Simulation summary

formula & space group & method & total magnetic moment per atom [μB/atom] \\
\hline
Sn3GeTe4 & R3m & r2SCAN+rVV10 & 0.00 \\
Eu1 O4 Pd3 & Pm-3n & r2SCAN meta-GGA & 0.81 \\
Ni2 S6 Ta9 & P-62m & r2SCAN meta-GGA & 0.00 \\
strontium diiodide (SrI2) & Pbca & r2SCAN meta-GGA & 0.00 \\
Mg1 Si1 & P21/m & DFT (PBEsol) & 0.00 \\
Cd1 Ga4 Sb4 Se1 & Imm2 & HSE06+D3 & 0.00 \\
N3 V32 & P2/m & r2SCAN meta-GGA & 0.00 \\
Al1 Hf1 Pt1 & Pnma & r2SCAN meta-GGA & 0.00 \\
Ga1 Na1 O8 S2 & C2/m & r2SCAN+rVV10 & 0.00 \\
Mo1 O28 Ta8 Zn7 & P1 & r2SCAN meta-GGA & 0.00 \\
antiperovskite La3InO & - & r2SCAN+rVV10 & 0.00 \\
Cd1 O2 Sr1 & Pnma & r2SCAN meta-GGA & 0.00 \\
Pt3 Sc2 Sr1 & P4/mmm & r2SCAN meta-GGA & 0.00 \\
S5 Sb1 Sc7 & Cmcm & r2SCAN+rVV10 & 0.00 \\
Al1 Cu1 & P4/nmm & r2SCAN meta-GGA & 0.00 \\
Zn12Ge5O20(CO4) & P1 & r2SCANh & 0.00 \\